- bare Cu(111), reaction HfCpCl3 → Hf(C5H5)Cl2* + Cl* (HfCpCl3 = trichloro(cyclopentadienyl)hafnium), 0.88 nm² cell: r2SCAN+rVV10 Bader charge of the reacting Cu atom at the transition state -0.01 e, Bader charge of the reacting Hf atom at the transition state 2.12 e, Bader charge of the reacting Cl atom at the transition state -0.61 e